Calculated properties

crystal; symmetry; theory; calculated VBM–CBM gap [eV]
Ta3Co20B6; Fm-3m; DFT (r2SCAN); 0.00
Al₃BC; P3m1, trigonal; hybrid DFT (HSE06); 0.00
AgCa₂O₃; C2/c, monoclinic; hybrid DFT (HSE06); 1.42
ZrTiIr2Sb2; P-4m2; hybrid DFT (HSE06); 1.76